Simulation summary

rhombohedral LiBiTe₂ [#166], temperature: 300, carriers: holes, doping: 19 by r2SCAN => holes' deformation potential 1.7 eV, electronic permittivity, as AMSET was given it 14.4
tetragonal CuZn₂GaS₄ [#82], temperature: 300, bands: hse06, carriers: holes, doping: 19 by strained cells' levels (r2SCAN, without spin-orbit coupling) => holes' deformation potential 0.9 eV
trigonal LiCoSeS [#156], temperature: 300, bands: hse06, carriers: holes, doping: 19 by strained cells' levels (r2SCAN, without spin-orbit coupling) => holes' deformation potential 1.4 eV
monoclinic Ga₂Al₄O₉ [#15], temperature: 300, carriers: holes, doping: 19 by r2SCAN => holes' deformation potential 1.8 eV, electronic permittivity, as AMSET was given it 3.4, static permittivity, as AMSET was given it 11.4, polar phonon's effective energy 89 meV, longitudinal modulus, as AMSET was given it 437 GPa
rhombohedral Ge₂TeSe [#160], temperature: 600, bands: hse06, carriers: holes, doping: 19 by strained cells' levels (r2SCAN, without spin-orbit coupling) => holes' deformation potential 3.5 eV
monoclinic PdGeS₃ [#12], temperature: 300, bands: hse06, carriers: holes, doping: 19 by strained cells' levels (r2SCAN, without spin-orbit coupling) => holes' deformation potential 1.1 eV
Dy2O2Te [I4/mmm] by r2SCAN => holes' deformation potential 6.1 eV, mobility of holes at 300 K by AMSET along the second-best axis 37 cm²/(V s), conductivity with 10¹⁹ holes per cm³ at 300 K by AMSET 55 S/cm
Lu2MgSe4 [R-3m], temperature: 300, bands: hse06, carriers: holes, doping: 19 by strained cells' levels (r2SCAN, without spin-orbit coupling) => holes' deformation potential 2.3 eV